Calculated properties

RhNi3(111) surface (Pm-3m), 8.2 Å thick layer; HSE06 hybrid DFT (remark: doubtful: it includes the strain energy of another functional's geometry); surface energy σ: 1.17 J/m^2
Heusler VNi2Ga(110) surface, 8.1 Å thick layer; DFT-LDA; theoretical band gap Eg: 0.00 eV
ordered Zr0.5Ti0.5Te2 (P2/m), bismuth replacing tellurium (next to 1 Ti and 2 Zr), 1 of 16 replaced; r2SCAN meta-GGA (remark: doubtful: it includes the strain energy of another functional's geometry); energy of substitution: 1.59 eV
SrAu2SiSe4(100) surface (I222), 6.6 Å thick layer; PBEsol+D3; conduction band minimum below the vacuum level: 3.06 eV